formula, case, theory, remark, thermochemical reaction threshold ΔE(0 K) [eV]
"e + TaCl₂Br₃ → Cl + TaClBr₃+ + 2e (dissociative ionization, gas phase)", -, PBE0-D3(BJ)//ωB97X-D3(BJ), not checked against measurements, 10.50
H⁻ + SiH(NiPr₂)⁺ ion-pair channel of gas-phase SiH₂(NiPr₂) under electron impact, -, ωB97M-V//ωB97X-D3(BJ), not checked against measurements, 9.01
the gas-phase dissociative electron attachment e⁻ + RuCpH(CO)2 → RuCp(CO)2⁻ + H, -, ωB97M-V//ωB97X-D3(BJ), not checked against measurements, 1.44
gas-phase ion-pair formation e⁻ + Fe(CO)4(CNMe) → Fe(CO)4⁺ + CNMe⁻ (as loosely held pieces) + e⁻, CNMe: methyl isocyanide, PBE0-D3(BJ)//ωB97X-D3(BJ), not checked against measurements; the double hybrid and the other functionals disagree; a ground state's spin is unsure, 9.41
WSF₃⁻ formation by electron attachment to gas-phase WSF₄ with loss of a neutral fluorine atom, -, B2GP-PLYP-D3(BJ)//ωB97X-D3(BJ), not checked against measurements, 3.23
BF(NH₂)⁻ formation by electron attachment to gas-phase BF₂(NH₂) with loss of a neutral fluorine atom, -, B2GP-PLYP-D3(BJ)//ωB97X-D3(BJ), not checked against measurements, 6.92
H⁺ fragment ion production via e⁻ + TaO₂H → TaO₂ + H⁺ + 2e⁻ in the gas phase, -, r2SCAN-D4//ωB97X-D3(BJ), not checked against measurements, 16.55
the gas-phase dissociative electron attachment e⁻ + OsO2F2 → OsO2F⁻ + F, -, CCSD(T)//ωB97X-D3(BJ), not checked against measurements; some of this molecule's thresholds have a large triples correction, 0.76
Cl⁻ + CHBrI⁺ ion-pair channel of gas-phase CHClBrI under electron impact, -, r2SCAN-D4//ωB97X-D3(BJ), not checked against measurements, 7.36
gas-phase dissociative electron attachment e⁻ + Rh(CO)(CNMe) → Rh(CO)⁻ + CNMe, CNMe: methyl isocyanide, r2SCAN-D4//ωB97X-D3(BJ), not checked against measurements, 0.57
the gas-phase ion-pair formation e⁻ + Mo(CO)3(PMe3) → Mo(CO)2(PMe3)⁻ + CO⁺ + e⁻, -, r2SCAN-D4//ωB97X-D3(BJ), not checked against measurements, 15.02
F⁻ + CoCl⁺ ion-pair channel of gas-phase CoFCl under electron impact, -, CCSD(T)//ωB97X-D3(BJ), not checked against measurements, 10.52
gas-phase dissociative ionization e⁻ + SiMe(OSiH3) → SiMe⁺ + SiH3O + 2 e⁻, -, B2GP-PLYP-D3(BJ)//ωB97X-D3(BJ), not checked against measurements, 12.39
gas-phase dissociative electron attachment e⁻ + AlH2(iBu) → AlH(iBu) + H⁻, -, r2SCAN-D4//ωB97X-D3(BJ), not checked against measurements, 2.72
"e + ZrFCl → F + ZrCl+ + 2e (dissociative ionization, gas phase)", -, PBE0-D3(BJ)//ωB97X-D3(BJ), not checked against measurements, 13.28
gas-phase dissociative ionization e⁻ + SiHMe2Cl → SiHMe2 + Cl⁺ + 2 e⁻, -, B2GP-PLYP-D3(BJ)//ωB97X-D3(BJ), not checked against measurements, 17.77